NbSiC2 (No. 6) by PET-OMAD-S (machine-learned potential) -> K_0 199 GPa
Sb2AlP3 (No. 164) by PET-OMat-S (machine-learned potential) -> cell volume per atom 20.3 Å³ per atom
SnCd2ZnO4 (No. 156) by PBEsol -> density 6.356 g/cc, mean NN distance 2.124 Å, lattice parameter a 3.471 Å, lattice parameter c 11.84 Å, average distance from the Sn site to its 4 nearest neighbors 2.269 Å
Mg2C2O3Se3 (No. 5), on the lattice of Mg2C2O3S3 by PBE -> mean NN distance 1.599 Å, mean first-shell distance at the Se site 1.928 Å